DFT results

Calculations on CoNi2Si2 (space group I4/mmm) (on the lattice of WNi2Si2) with WC yield a DOS near E_F (about ±0.2 eV) of 0.749 states/eV per atom, a spin polarization near E_F of -8.47 % and a highest spin moment of any atom of 0.834 μB.
Calculations on orthorhombic PbCoGdSi₂ (space group Fmm2) with PBEsol yield a magnetic moment of 1.37 μ_B/atom.
With TM, we obtain for tetragonal WCs₃O₈ (space group I4̄2m) a reflectivity R(λ = 589 nm) of 8.252 %, a RI at 589 nm of 1.806, an optical extinction coefficient at a wavelength of 589 nm of 0.002, a RI at 193 nm of 2.063 and an optical extinction coefficient at a wavelength of 193 nm of 0.837.
With r2SCAN, we obtain for Cs2MgGeS4 (space group I-42m) a hole eff. mass (directional harmonic avg.) of 0.982 m_e, a Hill-averaged shear modulus G_H of 12.73 GPa, a polycrystalline Young's modulus (Hill) of 32.74 GPa, an elastic stiffness constant C11 of 44.40 GPa and an elastic stiffness constant C12 of 10.58 GPa.